Calculated properties

Task: estimate the PBEsol result for rhombohedral Bi1 F6 Rh1 (R-3).
Answer: volume 14.8 Å³ per atom

Task: estimate the HSE06 result for triclinic Ag1 Al1 Te3 Zn1 (P1).
Answer: volume 30.3 Å³ per atom

Q: What does r²SCAN+SOC give for tetragonal Ag1 In2 Pt1 (P4/mmm)?
A: The volume is 18.9 Å³ per atom.

Q: What does PBEsol give for Hf2RhCu3 (P4mm)?
A: The volume is 15.0 Å³ per atom.